Calculations on a full inhibitor layer of 2,2,6,6-tetramethyl-3,5-heptanedione (enol) (bound by Hthd → C11H19O2* + ½ H2) on bare Ru(0001) (1.57 nm² cell, 1.9 molecules per nm²) with r2SCAN+rVV10 yield a mean oxygen-ruthenium bond length to the surface of 2.11 angstrom, a mean carbon-ruthenium bond length to the surface of 2.19 angstrom, a Bader charge of the largest adsorbed moiety of a molecule, averaged over the molecules of -0.88 e and a change in surface dipole moment per simulation cell from the uninhibited surface (positive when its positive end faces outward) of 1.56 e Å.